Computed values

Task: estimate the r2SCAN meta-GGA result for HfTi2O6 (space group Pbcn).
Answer: shear modulus 79 GPa and Young's modulus 205 GPa

Q: What does Boltzmann equation in PET-MAD, on a structure that the potential relaxed and DFT didn't give for YNb3O6 (space group P-62m) (temperature: 300)?
A: The share of the lattice thermal conductivity that is tunnelling between modes at 300 K by the Boltzmann equation in a learned potential is 0.63 %, the share of the heat-carrying phonons' scattering that is by four-phonon collisions at 300 K by the Boltzmann equation in a learned potential is 2.8 %, the free path beyond which half of the heat is carried at 300 K by the Boltzmann equation in a learned potential is 70.6 nm, the lattice thermal conductivity along a at 300 K by the Boltzmann equation in a learned potential is 37.45 W/(m K), the lattice thermal conductivity along b at 300 K by the Boltzmann equation in a learned potential is 37.45 W/(m K) and the lattice thermal conductivity along c at 300 K by the Boltzmann equation in a learned potential is 17.67 W/(m K).

Task: estimate the DFT (PBEsol) result for ordered ScTa0.25Nb0.75O4 (space group Pmm2).
Answer: formation energy -3.15 eV per atom

Task: estimate the HSE06 hybrid DFT result for LuAgZn2Te4 (space group R3m).
Answer: complexity factor of the electrons in HSE06 6.2, electron mass in HSE06, in the lightest direction 0.37 mₑ, electron mass in HSE06, in the heaviest direction 2.30 mₑ, least vertical distance from the electrons' band to the next, near its edge, in HSE06 1.01 eV, assured complexity factor of the electrons in HSE06 6.2 and assured density-of-states mass of the electrons in HSE06 1.73 mₑ

Q: What does r2SCAN meta-GGA give for SrCuSF (space group P4/nmm)?
A: The shear modulus is 37 GPa and the Young's modulus is 95 GPa.

Task: estimate the r2SCAN meta-GGA result for Zr4N3 (space group P4/mmm).
Answer: magnetic moment 0.00 μB per atom

Q: What does Ziman's formula (on r²SCAN's electron-phonon coupling, with PBEsol's spin-orbit correction) give for ordered Hf0.5Ti0.5N (space group R-3m)?
A: The rise of the phonon-limited resistivity with temperature at 300 K in r2SCAN, with any correction for spin-orbit coupling is 0.411 % per K.

Task: estimate the HSE06 hybrid DFT result for Ge2Po3O10 (space group P-1).
Answer: electronic permittivity 4.91, lowest optical vibration at Γ -56 cm⁻¹ and highest vibration at Γ, with the longitudinal shift 860 cm⁻¹

Q: What does r²SCAN+rVV10 give for RbKPt (space group Pnma)?
A: The shear modulus is 8 GPa and the Young's modulus is 22 GPa.

Task: estimate the r²SCAN+rVV10 result for CdZnInOF5 (space group P21/c).
Answer: electrons' distance to the next band at their edge 1.24 eV, holes' least distance to the next band, among the states near their edge 0.00 eV, hole mass in the lightest direction 0.84 mₑ, distance from the holes' edge to the other spin's 0.00 eV and holes' distance to the next band at their edge 0.02 eV

Q: What does r2SCAN meta-GGA give for the (110) Os4Al4Ge3 surface (space group P-4c2) (remark: may be polar)?
A: The surface energy is 2.23 J/m².

Q: What does r2SCAN meta-GGA give for Mg6In2N (space group P4/mmm)?
A: The phonon-limited resistivity at 300 K along the best direction in r2SCAN, with any correction for spin-orbit coupling is 11.61 μΩ cm.

Q: What does r²SCANh give for RbHf2TaO7 (space group Pnma)?
A: The calculated band gap is 5.76 eV.

Q: What does r2SCAN meta-GGA give for the (01-12) surface of Sc2VMoC4 (space group R-3m)?
A: The work function is 2.94 eV.

Task: estimate the a calculation of effective masses (r²SCAN on HSE06's structure, without spin-orbit coupling) result for HfTa6TeO20 (space group P-4m2).
Answer: density-of-states mass of the electrons 0.86 mₑ, density-of-states mass of the holes 1.36 mₑ, mean hole mass 1.41 mₑ, electrons' least distance to the next band, among the states near their edge 1.88 eV, electron mass in the lightest direction 0.48 mₑ and distance from the electrons' edge to the other spin's 0.00 eV

Q: What does HSE06 hybrid DFT give for Li2GaGeO3N (space group Pmn21)?
A: The volume is 10.8 Å³ per atom.